DFT results

compound	space group	functional	average Li-site bond length (6 nearest neighbors) [angstrom]
Li2GaAlO4	C2/m	PBEsol	2.122